monoclinic lithium copper pyrophosphate (No. 15); DFT (r2SCAN); bulk modulus 53 GPa
orthorhombic Cs3OCl (No. 62); r2SCAN+rVV10; bulk modulus 19 GPa
hexagonal Ca3CuAl3Sn2 (No. 189); DFT (r2SCAN); bulk modulus 57 GPa
Ti2NiPtCu2Al2 (P-4m2); DFT (r2SCAN); bulk modulus 172 GPa
monoclinic C12H12N4 (No. 14); r2SCAN+rVV10; bulk modulus 14 GPa
triclinic PdPS4 (No. 2); r2SCAN+rVV10; bulk modulus 15 GPa
orthorhombic GdLu7O12 (No. 24); DFT (r2SCAN); bulk modulus 160 GPa
monoclinic La4AuTe2Se (No. 10); r2SCAN+rVV10; bulk modulus 62 GPa